Computed values

At the RPBE-D3//r2SCAN+rVV10 level, OH adsorbed on fluorinated monoclinic HfO2(-111), with 18.3 F per nm² (coverage 0.76 per nm², intact) (remark: not checked against measurements; the surface is metastable, as it has a lower form; a bond of the surface opens) shows an E_ads (negative for stable adsorption) of -1.17 eV.
At the PBEsol on HSE06 geometries level, a Ge substitutional on N (Ge_N) in wurtzite aluminum nitride (charge +1, spin 1, about Cs symmetry, nucleus: N with 4 Al at 1.86 to 1.90 Å, 3.05 Å from the atom with the most spin, mean of 2 alike) shows a ¹⁴N Fermi contact hyperfine constant of 7.10 MHz, a nitrogen-14 anisotropic hyperfine parameter (A∥ − a)/2 of 2.24 MHz, a CQ(¹⁴N) of 0.26 MHz and a spin density integrated over the atom's Voronoi cell of 0.091 electrons.
According to PBEsol ΔSCF on r2SCAN geometries, a P substitutional on Se next to a Se vacancy (P_Se–V_Se) in 2H-tungsten diselenide (2H polytype, at the measured lattice, charge -1, atom: Se with 3 W at 2.49 to 2.51 Å, 3.5 Å from the defect) (remark: such values missed their lab check, which had only other elements) has a change in selenium 3d binding energy from its perfect-crystal value of -0.47 eV.
At the DFT-r2SCAN level, bcc W(100) capped with a thin melt-quenched WO3 layer (45×10¹⁴ atoms/cm² in the layer, 2-sample average, 161 Å² lateral cell) (remark: not checked against measurements; a learned potential made the layer; the bare face reconstructs in this cell; a lower electronic state was found but not used) shows a k∥-conserving fraction of electron reflection of 0.44 and an interband share of electron reflection of 0.40.
At the LAK on r2SCAN geometries level, an O atom (bonded to 2 In and 1 Zn; to 2 In, 1 Ga and 1 Zn without the defect; 2.51 Å from the defect) at an O vacancy (charge +2; the missing O was bonded to 2 In and 2 Ga; nearest metals Ga at 2.2 Å, In at 2.3 Å, Ga at 2.3 Å, In at 2.7 Å and Zn at 3.0 Å) in amorphous InGaZnO4 (remark: such values missed their lab check; a learned potential made the glass; includes a lasting rearrangement of the glass) shows a C_Q(¹⁷O) of 4.71 MHz.
According to CCSD(T)//ωB97X-D3(BJ), the gas-phase ion-pair formation e⁻ + Mn(CO)3 → Mn(CO)2⁻ + CO⁺ + e⁻ (remark: not checked against measurements; spin-contaminated; a ground state's spin is unsure) has a thermochemical reaction threshold ΔE(0 K) of 14.34 eV.
According to optB88-vdW//rev-vdW-DF2, the reaction Ru(Me-amd)2(CO)2* + O* → Ru(Me-amd)(CO)2* + CH3NC(CH3)(O)NCH3* on Ru(10-11) (Me-amd: N,N'-dimethylacetamidinate) (remark: this method puts whole depositions too far uphill) has a surface reaction energy ΔE, each adsorbate in its own cell of 0.06 eV.
At the r2SCAN-D4//ωB97X-D3(BJ) level, the gas-phase DEA channel Ir(SiH3)(CO) + e⁻ → Ir(SiH3)⁻ + CO (remark: not checked against measurements) shows a thermochemical reaction threshold ΔE(0 K) of 0.94 eV.
At the B2GP-PLYP-D3(BJ)//ωB97X-D3(BJ) level, e + InF(NH2)2 → F + In(NH2)2+ + 2e (dissociative ionization, gas phase) (remark: not checked against measurements) shows a thermochemical reaction threshold ΔE(0 K) of 11.51 eV.
At the r2SCAN+rVV10 level, a vacuum-separated Hf0.5Zr0.5O2 (112) slab containing 8 cation planes and constructed from the tetragonal structure (space group P42/nmc) (indexed with a = 3.6 Å, b = 3.6 Å, c = 5.2 Å, Hf and Zr on alternating planes, each surface with 1 added O in peroxide form per 37 Å²) (remark: not checked against measurements; rough, as the bare film leaves this phase) shows an adsorption energy per O atom as peroxide, relative to the bare film and O2 (negative if favorable) of -0.167 eV.
At the DFT-PBEsol level, the band of the Si-B stretch of BH2 bonded to Si (mixed with the motion of the slab's own bonds; one mode per cell) at the reacting site after the step BH3(g) → BH2* + H* (at an adatom and the nearest rest atom (bare Si and bare Si)) on clean Si(111)-2×2 with adatoms (1.5 nm² cell) (remark: not checked against measurements; the product may have lower forms) shows an out-of-plane IR intensity per cell of 0.2 km/mol.
According to DFT-r2SCAN, Al2O3 in R-3c (corundum-type structure, in hydrostatic tension) (remark: past the first instability in r2SCAN) has a change in volume at 10% average linear strain of 33.1 %, a change in volume at 11% average linear strain of 36.8 %, a change in volume at 12% average linear strain of 40.5 %, a change in volume at 13% average linear strain of 44.3 % and a change in volume at 14% average linear strain of 48.2 %.
According to ωB97X-D3(BJ), an intermediate in the addition RuOF4(g) + BH3(g) → RuH(BH2O)F4(g) (singlet, both breaking and forming bonds present) (remark: spin-contaminated) has a length of the B–H bond that is cleaved in the reaction of 1.62 angstrom, a bond order (Mayer) of the B–H bond broken on going from reactants to products of 0.25, a separation of the ruthenium and hydrogen atoms between which the reaction forms a bond of 1.64 angstrom, a ruthenium-hydrogen bond order from Mayer analysis for the bond that the reaction forms of 0.65, a separation of the boron and oxygen atoms between which the reaction forms a bond of 1.42 angstrom and a boron-oxygen bond order from Mayer analysis for the bond that the reaction forms of 0.91.
According to r2SCAN+rVV10, the reaction Mo(PhEt)2 → Mo(PhEt)* + PhEt* (Mo(PhEt)2 = bis(ethylbenzene)molybdenum) at a full inhibitor layer of aniline (bound by aniline → C6H6N* + ½ H2; 2.6 per nm²) on Mo(110) (clean surface) (cell footprint 1.54 nm²) (remark: not checked against measurements; from a constrained structure, not a true saddle; its electronic state is in doubt; the inhibitors move aside, over an unknown barrier) has an activation barrier from the adsorbed state of 6.56 eV.
At the HSE06-D3(BJ)//r2SCAN+rVV10 level, the reaction Y(PMe3)* + 3 F* → Y vacancy + YF3(PMe3)(g) at a top Y atom (originally bonded to 8 F) on YF3(010) surface (simulation cell with a 1.66 nm² cross-section parallel to the surface) (remark: not checked against measurements) shows a desorption energy of the volatile etch product of 5.85 eV.
According to PBE0-D3(BJ)/SMD//B3LYP-D4 with 12 explicit outer waters, C6H15NO3(aq) ⇌ H⁺(aq) + C6H14NO3⁻(aq) (ligand, in any protonation state: triethanolamine) (remark: the method's mean absolute error on like measurements is 1.6 log units) has an acid dissociation constant (pKa) at 25 °C of 11.9.
At the r2SCAN ΔSCF on r2SCAN+rVV10 geometries level, a C atom (in a molecule with no bond to the surface; bonded to 3 H and N; one of 2 alike) of intact adsorbed SiMe3(NMe2) on amorphous SiO2 with 4.1 OH per nm² (coverage 0.69 per nm²) (remark: its lab check passed, but had no case like this; one small patch, and a learned potential made the glass; the surface is metastable, as it has a lower form) shows a C 1s BE (vs. E_vac of the adsorbate-free surface, one-point calibration to experiment) of 291.35 eV.
At the DD-PBE0 on HSE06 geometries level, antisite O on the N sublattice next to a N vacancy (O_N–V_N) in disilicon dinitride oxide (Si2N2O) in Cmc2_1 (charge -1, spin 1/2, about C1 symmetry, nucleus: O with 2 Si at 1.63 to 1.65 Å, part of the defect, 2.59 Å from the atom with the most spin) shows a ¹⁷O isotropic hyperfine coupling constant of -28.2 MHz, a uniaxial hyperfine constant b of the oxygen-17 nucleus (A∥ = a + 2b) of -1.75 MHz, a ¹⁷O NQCC of -5.14 MHz and a spin density integrated over the atom's Voronoi cell of 0.025 electrons.
According to transition-state theory on rev-vdW-DF2//r2SCAN+rVV10, the reaction Mo(MeCp)(CO)2(NO) → O* + C8H7MoNO2* (Mo(MeCp)(CO)2(NO) = dicarbonyl(methylcyclopentadienyl)(nitrosyl)molybdenum) at a full inhibitor layer of (dimethylamino)trimethylsilane (bound by SiMe3(NMe2) → SiC5H14N* + ½ H2; 2.0 per nm²) on W(110) (clean surface) (surface cell area 1.48 nm², p = 10 Pa) (remark: not checked against measurements; from a constrained structure, not a true saddle; the inhibitors move aside, over an unknown barrier; the top may be a constrained point on the way into the layer; with estimated vibrations) has a log10(k/s⁻¹) from the adsorbed state at 250 °C of 3.7.
According to ωB97M-V//ωB97X-D3(BJ), the gas-phase silylation MoH2Cp2 + Si2H6 → MoH(SiH3)Cp2 + SiH4 has an Eckart tunnelling factor κ at 100 °C for the highest TS of 1.1, an Eckart tunnelling factor κ at 200 °C for the highest TS of 1.1, an Eckart tunnelling factor κ at 300 °C for the highest TS of 1 and an Eckart tunnelling factor κ at 400 °C for the highest TS of 1.
According to LAK, H on O's site in a stack of amorphous HfO2 between Ti3AlC(001) electrodes (1.8 Å from the electrode's outer plane at interface 1, at a site bonded to 1 Al + 2 Hf, 7.2×10¹³ per cm²) (remark: one site in one model; only its sign was checked against measurements) has a Δφbn (positive if EWF rises) of -0.04 eV.
According to r2SCAN + T-matrix and Boltzmann transport, a substitutional N dopant (N_C) in diamond (carbon) (1 × 10²⁰ cm⁻³ neutral defects, each with 1 unpaired spin) (remark: this method missed its lab check; leaves out scattering by the defect's spin or reorientation) has a mean rate of pure mass-difference scattering of phonons by defects at 4 THz of 0.0012 ns⁻¹, a mean rate of pure mass-difference scattering of phonons by defects at 6 THz of 0.0063 ns⁻¹, a mean rate of pure mass-difference scattering of phonons by defects at 8 THz of 0.022 ns⁻¹, a mean rate of pure mass-difference scattering of phonons by defects at 12 THz of 0.14 ns⁻¹, a mean rate of pure mass-difference scattering of phonons by defects at 16 THz of 0.82 ns⁻¹ and a mean rate of pure mass-difference scattering of phonons by defects at 24 THz of 2.8 ns⁻¹.
According to ωB97X-D3(BJ), the gas-phase protolysis Ir(MeCp)(chd) + HCl → Ir(chd)Cl + MeCpH (MeCpH: 1-methylcyclopentadiene, chd: 1,3-cyclohexadiene) has a ΔS‡ (298 K, 1 bar, singlet path, vs. separated reactants) of -146.9 J/(mol K) and a change in zero-point energy on going from the free reactants to the singlet transition state of 7.3 kJ/mol.
At the r2SCAN+rVV10 level, Cl2 adsorbed on a bare TiN(100) slab (coverage 0.86 per nm², reacted: split into 2 × Cl (on Ti), 1 Cl-Cl bond opened) shows a non-local van der Waals contribution to the adsorption energy of -0.22 eV.